DFT results

Formula; Case; Theory; Average Hf-O bond length to the surface before the kick [Å]; Average Hf-F bond length to the surface before the kick [Å]; net atomic charge from Bader analysis of the Hf atom about to be kicked [e]; Mean partial charge from Bader analysis on the fluorine attached to it before momentum transfer [e]; Mean partial charge from Bader analysis on the oxygen attached to it before momentum transfer [e]
fluorinated monoclinic HfO2(001), with 7.6 bridging F per nm²; recoil ejection of Hf from the surface, kick 25° from the outward normal at a random open azimuth to the Hf atom, which has 4 Hf-O and 2 Hf-F bonds to the surface and lies 1.13 Å below the highest atom, 1.06 nm² cell at 0 K; r²SCAN; 2.05; 2.10; 2.63; -0.74; -1.28